First-principles data

[r²SCAN+rVV10] Gd-substituted GaN in the layered hexagonal phase, kept flat, with Gd at 8.33% cation-site occupancy, in-plane lattice fixed to that of wurtzite (0001) at +2% biaxial strain, one Ga44Gd4N48 special quasirandom structure: volume per cation site = 23.13 Å³, c/a ratio = 1.487, mean in-plane stress (positive if tensile) = -7.8 GPa
[r²SCAN+rVV10] wurtzite AlN with Be on 8.33% of the cation sites and O on 8.33% of the anion sites, zero external stress, single Al44Be4N44O4 SQS cell, concerted ferroelectric switching via layered hexagonal geometry: volume per cation site (at the transition state) = 19.12 Å³, c/a ratio (at the transition state) = 1.287, calculated band gap (at the transition state) = 4.0 eV
[r²SCAN+rVV10] wurtzite GaN with Y on 16.7% of the cation sites, (0001) film at 0% biaxial strain, one quasi-random Ga40Y8N48 cell: volume per cation site = 24.51 Å³, c/a ratio = 1.597, mean internal parameter u = 0.3821, mean in-plane stress (positive if tensile) = 0.0 GPa
[r²SCAN+rVV10] polar orthorhombic Hf0.5Zr0.5O2 with Ti substituting for 9.38% of the cations, σ = 0, Zr15Hf14Ti3O64 SQS (one configuration), homogeneous P reversal through P4_2/nmc: volume per cation site (at the transition state) = 33.44 Å³, calculated band gap (at the transition state) = 3.6 eV